Simulation summary

Calculations on the (101) VMo4Ge3 surface (I4/mcm) (4.3 Å thick film) with HSE06 (remark: doubtful: it includes the strain energy of another functional's geometry) yield a surface energy of 1.77 J/m2. With PBEsol, we obtain for the (11-20) CrCdO6I surface (P312) (5.1 Å thick film) (remark: not the ground state) an ionization energy of 5.62 eV. With PBEsol, we obtain for a neutral Ti vacancy (site 3 of 3) in Ti5Ru2C3 (R-3m) (40-atom cell, from the pure elements) a defect formation energy of 5.10 eV. Calculations on Co3AuSb12 (R-3) with HSE12s yield a density of states within about 0.4 eV of the Fermi level of 0.290 states/eV per atom. Calculations on a neutral In-on-Ga antisite (next to 1 P and 3 Sb) in In2Ga2PSb3 (P3m1) (32-atom cell, from the pure elements) with r2SCAN yield a defect formation energy of 0.15 eV. With PBEsol, we obtain for the (100) surface of Hf3RhCo2 (Cmmm) (6.7 Å film) a surface energy of 1.81 J/m2. Calculations on Sb2Si3S9 (P63/m) with PBEsol yield a volume of 25.3 Å³/atom. With MACE-MPA-0 (machine-learned potential), we obtain for IrRhZnIn (P-43m) a volume of 15.5 Å³/atom.